Computed values

Formula, Case, Theory, Remark, Fermi contact term of the ¹¹⁹Sn hyperfine interaction [MHz], Anisotropic ¹¹⁹Sn hyperfine coupling constant b (A∥ = a + 2b) [MHz]
cassiterite (tin(IV) oxide), "Ni-on-Sn substitution, charge +1, spin 1/2, about C2v symmetry, nucleus: Sn with 6 O at 2.06 to 2.09 Å, 4.89 Å from the atom with the most spin, mean of 4 alike", HSE06 hybrid DFT, the isotropic part lacks core polarization, 9.85, -0.52